{"compound": "PtSi", "space_group": "Pnma", "system": "isolated [100] wire in vacuum, 0.98 nm in diameter,, 28 atoms per repeat, as Pt14Si14, 300 K, current along the wire, by projection on atomic spheres", "method": "r2SCAN meta-GGA", "remark": "partly reconstructed from the ideal cut", "share of the ballistic conductance (on the undercoordinated atoms) [%]": 80.0}
{"compound": "solid Ti(C9H20N3)2Cl2 (C9H20N3 has SMILES CCN=C([N-]C(C)(C)C)N(C)C)", "system": "molecular crystal, space group P21/c, 4 formula units per primitive cell, hypothetical packing copied from the Zr analogue, an ordered model of a disordered crystal", "method": "rev-vdW-DF2", "density [g/cm³]": 1.296, "lattice constant along the unique axis [Å]": 11.862}
{"compound": "fluorinated monoclinic HfO2(-111), with 18.3 F per nm²", "system": "one impact of a neutral 25 eV Br atom, incident along the normal, on a line that passes 1.14 Å from F 1.0 Å above the top and 1.30 Å from Hf 0.5 Å below the top, slab at 0 K", "method": "r2SCAN meta-GGA", "remark": "not checked against measurements; one trajectory, not a mean; too near zero to tell its sign", "lasting energy change (of the relaxed slab and whatever left it, at rest, over the untouched slab and the free projectile) [eV]": -0.01}
{"compound": "alpha-Al2O3", "space_group": "R-3c", "system": "Mg_{Al}-Zr_{Al} pair, charge +1, spin 1/2, about C1 symmetry, nucleus: Zr with 6 O at 1.98 to 2.18 Å, part of the defect, 4.33 Å from the atom with the most spin", "method": "r²SCAN on HSE06 geometries", "quadrupole coupling eQVzz/h of ⁹¹Zr [MHz]": -36.5, "net spin on the atom (in its Voronoi cell) [electrons]": 0.000}
{"compound": "BN", "space_group": "F-43m", "system": "C_{N}-Mg_{B} pair, charge 0, atom: Mg with 3 N at 1.83 Å and 1 C at 1.91 Å, part of the defect", "method": "r²SCAN ΔSCF", "remark": "such values missed their lab check, which had only other elements; the frozen core may make Mg's shifts 10 to 20% too large", "initial-state part of the Mg 2p shift (relative to Mg on B's site at charge -1) [eV]": 1.80}
{"compound": "AbA–CaC–BcB–CaC–AbA-stacked 5-layer MoSe2", "system": "sites lettered from the bottom, anions in capitals", "method": "optB86b-vdW", "remark": "not checked against measurements", "valence band maximum relative to the vacuum above [eV]": -5.250, "conduction band minimum relative to the vacuum above [eV]": -4.317}
{"compound": "GeH4 on the bare GaN(10-10) surface", "system": "coverage 1.01 per nm², intact", "method": "HSE06-D3//r²SCAN+rVV10", "remark": "not checked against measurements; at best metastable, as a reacted form is lower in r2SCAN+rVV10", "adsorption energy (negative if bound) [eV]": -0.58}
{"compound": "amorphous In-Zn oxide (In:Zn = 1:3)", "system": "O atom (bonded to 2 In and 2 Zn; to 2 In and 1 Zn without the defect; 3.79 Å from the defect) at an O vacancy with one H 3.7 Å away (charge -1; as H on metal; the missing O was bonded to 4 Zn; the metals nearest to the vacant site are Zn at 1.3 Å, Zn at 1.7 Å, Zn at 1.7 Å, Zn at 2.8 Å and In at 3.3 Å)", "method": "r2SCAN meta-GGA", "remark": "such values missed their lab check; a learned potential made the glass; it may ionize in a larger cell; metals trap two of the electrons, and in HSE06 such forms are almost never as stable as charge +1; includes a lasting rearrangement of the glass", "quadrupole coupling C_Q of ¹⁷O [MHz]": 3.57, "field-gradient asymmetry η": 0.55}
{"compound": "TS for inward diffusion of F at W(100)", "system": "1.2 F atoms/nm², between its most stable site on the surface and that up to 2.15 Å deep", "method": "rev-vdW-DF2", "vibrational frequency of F in the fixed host (lower of two modes across the path) [cm⁻¹]": 450, "vibrational frequency of F in the fixed host (higher of two modes across the path) [cm⁻¹]": 509}
{"compound": "amorphous phase of In-Ga-Zn-O with 1:2:1 cation stoichiometry", "system": "O atom (bonded to 1 In, 1 Ga and 1 Zn; 3.75 Å from the defect) at interstitial H (charge -1; as a hydroxyl; nearest metals Zn at 2.2 Å, Ga at 2.2 Å, In at 2.7 Å, Zn at 2.8 Å and Ga at 3.1 Å)", "method": "LAK on r²SCAN geometries", "remark": "such values missed their lab check; a learned potential made the glass; metals trap two of the electrons, and in HSE06 such forms are almost never as stable as charge +1", "quadrupole coupling C_Q of ¹⁷O [MHz]": 3.81}
{"compound": "Co", "space_group": "P63/mmc", "system": "step running along [-12-10] that results from misorientation towards (0001) on the (10-11) surface, unreconstructed, terrace ending in a close pair of planes, one layer high, from the vicinal (20-23) surface with terraces 10.0 Å wide, lowest-energy edge termination in PBEsol, whose least coordinated atom is Co with 7 neighbours, for the Co atom with 11 neighbours within 2.92 Å", "method": "DFT (PBEsol)", "outward displacement from the bulk site (normal to the vicinal surface) [Å]": 0.04, "mean change in its bond lengths from the bulk [%]": -0.2, "centre of its occupied d states (relative to the Fermi level) [eV]": -2.12, "atomic magnetic moment [μB]": 1.56}
{"compound": "initially bare monoclinic ZrO2(-111), after replacing 6.8 O per nm² by 2 Br each", "system": "1.33 nm² cell", "method": "r²SCAN+rVV10", "remark": "a rebuilt layer, which a real surface needn't reach", "shift of the vacuum level from the unmodified surface (against the potential deep in the slab) [eV]": 1.70}
{"compound": "NH3 adsorbed on Ru(0001) precovered with 1.9 Me-amd per nm²", "system": "1.59 nm² cell, Me-amd: N,N'-dimethylacetamidinate", "method": "RPBE//rev-vdW-DF2", "remark": "the same calculation in rev-vdW-DF2 missed its lab check on clean surfaces; the clean surface's cell may differ in width", "change in adsorption energy from the clean surface (positive if weaker) [eV]": 0.38}
{"compound": "the reaction SiH3SiH2SiH2* → SiH3SiH2* + SiH2* on Mo/Si-terminated tetragonal MoSi2(110)", "method": "harmonic transition-state theory on RPBE//rev-vdW-DF2", "remark": "a bond is so stretched that an adsorbate may be little more than its pieces", "log10 of the forward rate constant in s⁻¹ (200 °C)": 7.8, "log10 of the forward rate constant in s⁻¹ (300 °C)": 8.7, "log10 of the forward rate constant in s⁻¹ (400 °C)": 9.4}
{"compound": "polar orthorhombic (Pca21) HfO2 with Mg on 3.12% of the cation sites, compensating vacancies on 1.56% of the O sites and uncompensated vacancies on 3.12% of the O sites", "system": "stress-free, one quasi-random Hf31MgO61 cell, single domain, axis 1 the long one and 3 along the polarization as counted from fluorite", "method": "HSE06 hybrid DFT", "remark": "not checked against measurements", "piezoelectric constant d33 [pm/V]": -2.1, "piezoelectric constant d31 [pm/V]": -3.6, "piezoelectric constant d32 [pm/V]": -1.4, "piezoelectric constant d15 [pm/V]": -3.8, "piezoelectric constant d24 [pm/V]": 5.5, "piezoelectric constant d33,f of a clamped film (along c) [pm/V]": -3.51}
{"compound": "an O vacancy with added NH near the interface of amorphous HfO2 on amorphous Al2O3", "system": "0.1 Å into the amorphous Al2O3 from interface 1", "method": "HSE06 hybrid DFT", "remark": "one site in one model; the passivant doesn't stay bonded at the defect", "net spin moment (charge state -2) [μB]": 0.00}
{"compound": "ordered Hf0.5Zr0.5O2", "space_group": "Pc", "system": "Al_{Hf}-N_{O} pair, polar orthorhombic phase, Hf and Zr in alternate (001) planes, charge -1, spin 1/2, on the O site with 2 Hf and 1 Zr at a mean 2.11 Å, about C1 symmetry, nucleus: Al with 5 O at 1.91 to 2.06 Å and 1 N at 1.97 Å, part of the defect, 1.97 Å from the atom with the most spin", "method": "r²SCAN on HSE06 geometries", "remark": "this charge is never the stable one", "quadrupole coupling eQVzz/h of ²⁷Al [MHz]": -5.79, "net spin on the atom (in its Voronoi cell) [electrons]": -0.005}
{"compound": "pristine ZrN(100)", "system": "ordered monolayer of the thiol C4H10S (R-SH → RS* + ½ H2, R = butyl), 4.77 molecules per nm², 1 per cell", "method": "optB88-vdW on rev-vdW-DF2 geometries", "remark": "not checked against measurements; noisy by about 0.05 eV", "work function of the uncoated surface [eV]": 2.71}
{"compound": "perovskite-phase SrHfO3 with 1 indium and 1 niobium co-substituted for hafnium in every 8 formula units", "system": "lowest arrangement found, stress-free, space group P-1", "method": "HSE06 on r²SCAN+rVV10 geometries", "remark": "not checked against measurements", "theoretical band gap [eV]": 4.33}
{"compound": "Hf(CH3)2* → Hf(CH3)* + CH3* on Hf/N-terminated HfN(100)", "method": "r²SCAN+rVV10//rev-vdW-DF2", "remark": "this method puts whole depositions too far uphill", "reaction energy (each species adsorbed separately) [eV]": 0.81}
{"compound": "amorphous SiO2 surface at a coverage of 4.1 OH per nm²", "system": "adsorbed product of the step O-H* + O-VO(OiPr)2* → (O)2VO(OiPr)* + iPrOH (earlier: VO(OiPr)3 binds at O-H and loses OiPr as iPrOH), coverage 0.69 per nm²", "method": "r²SCAN on r²SCAN+rVV10 geometries", "remark": "one small patch, and a learned potential made the glass; the surface is metastable, as it has a lower form; the product may have lower forms", "shift of the vacuum level by the adsorbate (relative to the adsorbate-free surface) [eV]": -0.29}
{"compound": "OH(ads) on CO-precovered Ir(111) with a CO areal density of 3.9 × 10^14 cm⁻²", "system": "1.03 nm² cell", "method": "RPBE//rev-vdW-DF2", "remark": "the same calculation in rev-vdW-DF2 missed its lab check on clean surfaces", "formation energy (against H2O(g) and H2(g)) [eV]": 0.79, "change in adsorption energy from the clean surface (positive if weaker) [eV]": 0.12}
{"compound": "AlN", "system": "Ca_{Al}-Zr_{Al} pair, charge +1, spin 1/2, about C1 symmetry, nucleus: N with 4 Al at 1.85 to 1.91 Å, 2.78 Å from the atom with the most spin", "method": "PBEsol on HSE06 geometries", "isotropic ¹⁴N hyperfine coupling a [MHz]": 1.72, "axial ¹⁴N hyperfine coupling b (A∥ = a + 2b) [MHz]": 3.24, "quadrupole coupling eQVzz/h of ¹⁴N [MHz]": 0.08, "net spin on the atom (in its Voronoi cell) [electrons]": 0.060}
{"compound": "ordered Sc0.125Al0.875N", "space_group": "Cm", "system": "B_{N} defect, an ordered alloy, on the 2a site with 4 Al neighbours at a mean 1.94 Å", "method": "r2SCAN meta-GGA", "remark": "the spin is unsure", "local moment on the B atom (charge +5, in its PAW sphere) [μB]": 0.00}